Simulation summary

Compound; Symmetry; System; Functional; Result
orthorhombic UWC2; Pnma; -; r2SCAN+SOC; density of electronic states g(E) within roughly 0.4 eV on either side of the Fermi level 0.911 states/eV per atom
ScCu2Al3; P6/mmm; neutral Sc-on-Cu antisite, 36-atom cell; PBEsol; density of electronic states g(E) within roughly 0.4 eV on either side of the Fermi level 0.412 states/eV per atom
orthorhombic PtGaAl4; Fddd; neutral interstitial Pt (Pt_i), supercell of 24 atoms; LDA; density of electronic states g(E) within roughly 0.4 eV on either side of the Fermi level 0.222 states/eV per atom
tetragonal MgAg5Zn2; I4/mcm; -; HSE06; density of electronic states g(E) within roughly 0.4 eV on either side of the Fermi level 0.238 states/eV per atom
tetragonal SrMgPdSi2; I-4m2; Co atom occupying a Pd lattice site (Co_Pd), 1-in-5 replacement; r2SCAN; "density of electronic states g(E) within roughly 0.4 eV on either side of the Fermi level 0.357 states/eV per atom; spin polarisation in the vicinity of the Fermi level -12.47 %; total spin moment ms of the cell 1.62 μ_B; maximum site-projected spin moment 1.627 μ_B"
CaRuPtSi2; I-4m2; neutral Ru-on-Pt antisite, 25-atom cell; mBEEF; density of electronic states g(E) within roughly 0.4 eV on either side of the Fermi level 0.363 states/eV per atom
Ta4MoSSe9; Cm; -; r2SCAN; density of electronic states g(E) within roughly 0.4 eV on either side of the Fermi level 0.518 states/eV per atom
MgLaSi2; I41/amd; Hf substituting for La, 1 in 8; HSE06; density of electronic states g(E) within roughly 0.4 eV on either side of the Fermi level 0.217 states/eV per atom
monoclinic Mg3Hf2TaN6; C2/m; -; r2SCAN; density of electronic states g(E) within roughly 0.4 eV on either side of the Fermi level 0.160 states/eV per atom
cubic AuNiBi; F-43m; neutral Bi vacancy defect (Vac_Bi), supercell of 24 atoms; PBEsol; density of electronic states g(E) within roughly 0.4 eV on either side of the Fermi level 0.660 states/eV per atom
orthorhombic Ba8Cu3Au3Zn2; Fmm2; -; r2SCAN; "density of electronic states g(E) within roughly 0.4 eV on either side of the Fermi level 0.750 states/eV per atom; ΔH_mix relative to Ba4Au3Zn (Pmm2) and Ba4Cu3Zn (Pmm2) 0.034 meV atom⁻¹"
tetragonal Zr3Zn4Se; I4/mcm; Mg atom occupying a Zn lattice site (Mg_Zn), 1-in-16 replacement; r2SCAN; density of electronic states g(E) within roughly 0.4 eV on either side of the Fermi level 0.478 states/eV per atom
ScCo4Al8; Immm; -; LDA; density of electronic states g(E) within roughly 0.4 eV on either side of the Fermi level 0.714 states/eV per atom
monoclinic Ni8CuSn2Sb; Cm; neutral Cu vacancy defect (Vac_Cu), supercell of 48 atoms; r2SCAN; density of electronic states g(E) within roughly 0.4 eV on either side of the Fermi level 0.786 states/eV per atom
hexagonal LaPt2Ag3; P6/mmm; -; TM; density of electronic states g(E) within roughly 0.4 eV on either side of the Fermi level 0.354 states/eV per atom
orthorhombic TiMoSi; Pnma; neutral Mo-on-Si antisite (Mo_Si), supercell of 24 atoms; vdW-DF-C09; density of electronic states g(E) within roughly 0.4 eV on either side of the Fermi level 0.643 states/eV per atom